the reaction HCHO* → CH2* + O* on Rh(111) precovered with 6.0 Cl per nm², 1.01 nm² cell | rev-vdW-DF2 | C-O distance in the transition state (breaking bond) 2.15 Å | magnitude of the transition state's imaginary frequency (rigid slab) 381 cm-1 | net Bader charge on the adsorbate in the transition state -0.62 e | zero-point correction to the forward barrier -0.07 eV
surface reaction CO₂(a) → CO(a) + O(a) on Ir(111) at a pre-existing CO coverage of 7.8 nm⁻², lateral cell area: 1.03 nm² | rev-vdW-DF2 (remark: the layer rearranges into a higher form than its reference, and a lower one may exist) | C-O distance in the transition state (breaking bond) 1.83 Å | magnitude of the transition state's imaginary frequency (rigid slab) 399 cm-1 | net Bader charge on the adsorbate in the transition state -0.74 e | zero-point correction to the forward barrier -0.07 eV
reaction acac* → CH3CCHC(CH3)O* + O* on Al/Cu-terminated η2-CuAl(001) (axes b < c < a), acac: acetylacetonate | rev-vdW-DF2 | C-O distance in the transition state (breaking bond) 1.98 Å | magnitude of the transition state's imaginary frequency (rigid slab) 260 cm-1 | net Bader charge on the adsorbate in the transition state -2.53 e | zero-point correction to the forward barrier -0.06 eV
CCCC(C)O* → CCCCC* + O*, Al/Cu-terminated θ-CuAl₂(101) | rev-vdW-DF2 (remark: the surface itself rearranges) | C-O distance in the transition state (breaking bond) 1.86 Å | magnitude of the transition state's imaginary frequency (rigid slab) 433 cm-1 | net Bader charge on the adsorbate in the transition state -4.48 e | zero-point correction to the forward barrier -0.08 eV